When trigonal CuRaKF6 (P312, no. 149) is calculated with DFT-HSE06, the calculated Eg^dir is 4.28 eV and the calculated Eg^SOC is 4.20 eV. When monoclinic Bi4B6O15 (C2/c, no. 15) is calculated with DFT-r2SCAN, the dNN(B–O) is 1.43 Å and the dNN(Bi–O) is 2.21 Å. We ran r2SCAN+SOC on cubic Co4HfY (F-43m, no. 216) and found that its spin-only magnetisation is 0.50 T. We ran DFT-r2SCAN on CoNiIr (Imm2) and found that its volume is 12.1 Å^3/atom. We ran DFT-r2SCAN on tetragonal InZn4Ag3Sr2 (P-4m2, no. 115) and found that its volume is 22.2 Å^3/atom. We ran DFT-r2SCAN on orthorhombic Sn2RhSr (Cmcm, no. 63) and found that its spectral reflectance R(λ) at 450 nm is 40 %, its spectral reflectance R(λ) at 550 nm is 39 %, its spectral reflectance R(λ) at 633 nm is 41 % and its spectral reflectance R(λ) at 650 nm is 42 %. When ScHfNi2Al4 (Amm2) is calculated with DFT-r2SCAN, the ωp is 3.36 eV, the rms electron group velocity at EF is 5.23 ×10⁵ m/s, the ρ0 × λ is 24.7 ×10⁻¹⁶ Ω m², the min. plasma freq. is 1.73 eV, the maximum plasma frequency is 4.03 eV and the ρλ along the most favorable axis is 17.3 ×10⁻¹⁶ Ω m². When tetragonal MnRb2SbF6 (I4/mmm, no. 139) is calculated with r2SCAN+U, the conduction-band effective mass is 10.00 m₀. We ran r2SCAN+rVV10 on triclinic C32H37BrO5 (P1, no. 1) and found that its Bader volume averaged over C sites is 9.0 Å^3, its Bader volume averaged over H sites is 6.9 Å^3, its Bader volume averaged over O sites is 15.2 Å^3 and its Bader volume averaged over Br sites is 35.1 Å^3. We ran DFT-r2SCAN on tetragonal CrMo2V (P4/mmm, no. 123) and found that its abs(CQ) for Mo is 0.701 MHz, its position of the highest-frequency peak in the molybdenum NQR spectrum is 0.198 MHz, its main component Vzz of the EFG tensor at Cr is 0.74 ×10²¹ V/m², its ηQ(Cr) is 0.00, its abs(CQ) for Cr is 2.69 MHz and its position of the highest-frequency peak in the chromium NQR spectrum is 1.34 MHz. When monoclinic SnPt6Sr2Si (C2/m, no. 12) is calculated with DFT-r2SCAN, the formation energy from the elements is -0.79 eV atom⁻¹. When monoclinic La5Te7 (C2/m, no. 12) is calculated with r2SCAN+rVV10, the dNN(La–Te) is 3.14 Å. When orthorhombic Ga5Ag2Ba (Immm, no. 71) is calculated with DFT-r2SCAN, the calculated bandgap energy is 0.00 eV. When orthorhombic GaCa3Ge3 (Imm2, no. 44) is calculated with DFT-r2SCAN, the CIELAB lightness L* is 67, the CIELAB a* is -2, the CIELAB b* (+ yellow, − blue) is -10 and the C* is 10. We ran DFT-r2SCAN on Y2PdZn (P4/mmm) and found that its main component Vzz of the EFG tensor at Zn is -1.44 ×10²¹ V/m², its ηQ(Zn) is 0.00, its abs(CQ) for Zn is 4.25 MHz and its position of the highest-frequency peak in the zinc NQR spectrum is 1.28 MHz. We ran DFT-r2SCAN on orthorhombic MgSrO2 (Pnma, no. 62) and found that its incompressibility is 66 GPa. We ran r2SCAN+rVV10 on C18H15Cl6NO5 (P1) and found that its energy above the hull (EAH) is 242 meV/atom, its cohesive energy per atom is 4.78 eV atom⁻¹ and its crystallographic density Dx is 1.76 g/cm3. When monoclinic Y3CaAs4 (P2/c, no. 13) is calculated with r2SCAN+rVV10, the formation energy from the elements is -1.64 eV atom⁻¹. We ran r2SCAN+rVV10 on triclinic C11H7ClO3 (P-1, no. 2) and found that its energy above the hull (EAH) is 261 meV/atom, its cohesive energy per atom is 5.30 eV atom⁻¹ and its crystallographic density Dx is 1.67 g/cm3. When monoclinic Al2Zn3Ag2 (C2/m, no. 12) is calculated with DFT-r2SCAN, the maximum ρλ over the transport axes is 18.3 ×10⁻¹⁶ Ω m². When monoclinic AlZn4Sc (C2/m, no. 12) is calculated with DFT-r2SCAN, the Re(ε) at 633 nm is -3.3 and the imaginary relative permittivity (2nk) at 633 nm is 26. We ran r2SCAN+U+rVV10 on trigonal PuMnTlCl6 (P-31c, no. 163) and found that its energy above the hull (EAH) is 62 meV/atom, its crystallographic density Dx is 4.37 g/cm3 and its ΔEf with SOC is -1.808 eV atom⁻¹. When rhombohedral In3PtNa3O8 (R-3m, no. 166) is calculated with DFT-r2SCAN, the volume is 12.9 Å^3/atom. We ran DFT-r2SCAN on Li2PaTaO6 (P21/c) and found that its n-type DOS effective mass is 5.0 m₀, its effective density of states for electrons at T = 300 K is 2.8e+20 per cm³, its splitting between the lowest and second-lowest conduction bands is 0.00 eV, its effective mass (holes) is 3.1 m₀, its mdh* is 4.0 m₀ and its 300 K effective density of valence-band states NV is 2e+20 per cm³.